Task: estimate the r2SCAN+rVV10 result for Mg2Al2Te5 [P-3m1].
Answer: net magnetization 0.00 μB per atom

Q: What does DFT-HSE06 give for SrZnO2 [Pnma]?
A: The net magnetization is 0.00 μB per atom.

Q: What does DFT-HSE06 give for Sr3InSbO7 [I4mm]?
A: The net magnetization is 0.00 μB per atom.

Task: estimate the DFT-HSE06 result for Ag2CdSiTeS3 [Cm].
Answer: net magnetization 0.00 μB per atom

Task: estimate the r2SCANh result for Zn2Zr3O8 [P63mc].
Answer: net magnetization 0.00 μB per atom

Q: What does DFT-r2SCAN give for ZrMn6Ge6 [P6/mmm]?
A: The net magnetization is 0.00 μB per atom.

Q: What does DFT-r2SCAN give for LiBaAs [P-6m2]?
A: The net magnetization is 0.00 μB per atom.

Q: What does DFT-r2SCAN give for SrCaGa4O8 [P21]?
A: The net magnetization is 0.00 μB per atom.

Task: estimate the DFT-r2SCAN result for ScGaO3 [P63cm].
Answer: net magnetization 0.00 μB per atom

Q: What does r2SCAN+rVV10 give for Ga2PbTe [I-42d]?
A: The net magnetization is 0.00 μB per atom.

Q: What does r2SCAN+U give for Sc7V9O24 [P1] (remark: the magnetic order is undecided)?
A: The net magnetization is 0.45 μB per atom.

Q: What does DFT-HSE06 give for BaGa2Ge2O8 [P21/c]?
A: The net magnetization is 0.00 μB per atom.

Task: estimate the DFT-r2SCAN result for Ni7Zn6Ge2 [Fd-3m].
Answer: net magnetization 0.00 μB per atom

Task: estimate the r2SCAN+rVV10 result for Hf2AsTe2 [R-3m].
Answer: net magnetization 0.00 μB per atom

Q: What does r2SCAN+rVV10 give for Sr2Nb5O9 [P4/mmm]?
A: The net magnetization is 0.00 μB per atom.

Task: estimate the DFT-r2SCAN result for Ba2MgSi2O7 [P-421m].
Answer: net magnetization 0.00 μB per atom

Task: estimate the r2SCAN+U result for Gd3CuO6 [R-3] (remark: the magnetic order is undecided).
Answer: net magnetization 1.90 μB per atom

Task: estimate the DFT-HSE06 result for rhombohedral LaAlO3 [R-3c].
Answer: net magnetization 0.00 μB per atom

Q: What does DFT-r2SCAN give for TaSn2 [Fddd]?
A: The net magnetization is 0.00 μB per atom.

Task: estimate the DFT-r2SCAN result for Mg2HgTe3 [P3m1].
Answer: net magnetization 0.00 μB per atom

Task: estimate the DFT-r2SCAN result for cotunnite HfO2 [Pnma].
Answer: net magnetization 0.00 μB per atom

Task: estimate the DFT-r2SCAN result for Co2Ga3 [P-3m1] (remark: the magnetic order is undecided).
Answer: net magnetization 0.26 μB per atom

Task: estimate the DFT-r2SCAN result for Zr4BN [Imma].
Answer: net magnetization 0.00 μB per atom

Task: estimate the DFT-r2SCAN result for CuMg3O4 [I4/mcm].
Answer: net magnetization 0.00 μB per atom

Q: What does rev-vdW-DF2 give for Mg2Al2TeSe4 [P-3m1]?
A: The net magnetization is 0.00 μB per atom.

Q: What does DFT-HSE06 give for Al4SiO8 [C2/m]?
A: The net magnetization is 0.00 μB per atom.

Q: What does r2SCAN+rVV10 give for CaBe2N2 [I4/mcm]?
A: The net magnetization is 0.00 μB per atom.

Q: What does DFT-r2SCAN give for defect chalcopyrite CdGa2S4 [I-4]?
A: The net magnetization is 0.00 μB per atom.

Q: What does DFT-r2SCAN give for YCu2Ge2 [I4/mmm]?
A: The net magnetization is 0.00 μB per atom.

Task: estimate the r2SCAN+rVV10 result for Mg2CdZn2Te5 [C2].
Answer: net magnetization 0.00 μB per atom

Q: What does r2SCANh give for Hg2SnGeP4 [I-4]?
A: The net magnetization is 0.00 μB per atom.

Q: What does DFT-r2SCAN give for Pd2In [Pnma]?
A: The net magnetization is 0.00 μB per atom.